Calculated properties

| Formula | Space group | Method | Enthalpy of mixing ΔH_mix from the Pm end members SiGe and SiSn [meV per atom] |
|---|---|---|---|
| Si2SnGe | No. 6 | PBE | -6.980 |